Compound  Symmetry  Case  Functional  Remark  Result
MgVF6  Cm, #8  -  HISS  -  total magnetic moment per atom 0.1 Bohr magnetons per atom
CaLaPt2Ni6B2  P6/mmm, #191  -1% biaxial strain parallel to (0001)  DFT (r2SCAN)  -  lattice parameter along the a axis 5.105 Å; c-axis length 7.078 Å; crystallographic density Dx 9.804 g/cc; avg. NN distance rNN 2.260 Å; shortest La–neighbor distance in the first coordination shell 2.947 Å; maximum first-shell La–neighbour separation r_max 2.947 Å
TaNbPd4  Cmmm, #65  -1% biaxial strain parallel to (001)  hybrid DFT (HSE06)  -  calculated energy gap 0.0 eV
Sc2GaAl2N5  I-4m2, #119  -  v2-sregTM  -  calculated energy gap 2.1 eV
RhCuAl4  C2/m, #12  -  DFT (LDA)  -  average volume per atom 14 Å³/atom
hexagonal yttrium(III) oxide  P-3m1, #164  -2% [11-20] uniaxial strain  GLLB-SC  -  me* 0.89 m₀
Sr4Ti4O11  Amm2, #38  -  MACE-MPA-0 (machine-learned potential)  -  average volume per atom 13 Å³/atom
dicalcium ruthenate  I4/mmm, #139  -  DFT (r2SCAN)  -  D(E) averaged from about 0.2 eV below to about 0.2 eV above EF 0.453 states/eV per atom
C6H8N2O2  P21/c  at 8 GPa  optB86b-vdW  -  harmonic average of the effective mass of holes over crystal directions 1.795 m₀
Al3PtAu2  P4/mmm  -  WC  -  calculated energy gap 0.0 eV
gallium antimonate  P2/c, #13  -  PET-OMAD-S (machine-learned potential)  -  compression modulus 190 GPa
Sc3Zn2Si4  C2/m  -  DFT (r2SCAN)  -  average volume per atom 17 Å³/atom
PdS6Br2  P-1, #2  -  rev-vdW-DF2  -  crystallographic density Dx 3.613 g/cc; avg. NN distance rNN 2.195 Å; lattice constant b 7.191 Å; c-axis length 7.661 Å; average first-shell bond length around the S site 2.140 Å
Ba5SnS6  C2/m, #12  -3% biaxial strain parallel to (100)  PET-OMat-S (machine-learned potential)  -  average volume per atom 31 Å³/atom
MgCdGe  F-43m, #216  -  PET-OMAD-S (machine-learned potential)  -  compression modulus 54 GPa
MgZr2Pt4Zn  R-3m, #166  -  DFT (r2SCAN)  -  average volume per atom 17 Å³/atom
TaMoCo3Cu  R3m, #160  -  r2SCAN+rVV10  -  D(E) averaged from about 0.2 eV below to about 0.2 eV above EF 0.909 states/eV per atom; spin polarization around the Fermi energy -6.67 %; maximum site-projected spin moment 1.895 Bohr magnetons
Fe4CoNi15  P4/mmm, #123  -3% [110] uniaxial strain  optPBE-vdW  -  total magnetic moment per atom 1.1 Bohr magnetons per atom
MnFe3  Pmma, #51  +1.5% [100] uniaxial strain  MEAM (force field)  -  average volume per atom 12 Å³/atom
Mg4CoCu3  P4/mmm, #123  -  DFT (r2SCAN)  -  crystallographic density Dx 4.795 g/cc; avg. NN distance rNN 2.686 Å; lattice parameter along the a axis 4.409 Å; c-axis length 6.177 Å; average Co-site bond length (8 nearest neighbors) 2.680 Å
UNiGa5  P4/mmm, #123  -  DFT (LDA)  not the ground state; doubtful  maximum site-projected spin moment 0.446 Bohr magnetons
Nb2Co2GaSb  I-42d, #122  -  DFT (r2SCAN)  doubtful  me* 0.29 m₀
antimony arsenide  Pmma, #51  ordered Pmma structure with 33% unlike-atom pairs  rev-vdW-DF2  doubtful  D(E) averaged from about 0.4 eV below to about 0.4 eV above EF 0.218 states/eV per atom
Ge5Si3  P-4m2  -  DFT (r2SCAN)  -  Voigt–Reuss–Hill shear modulus 60.80 GPa; modulus of elasticity (Hill average) 146.5 GPa; C11 173.1 GPa; C12 23.95 GPa; C13 52.13 GPa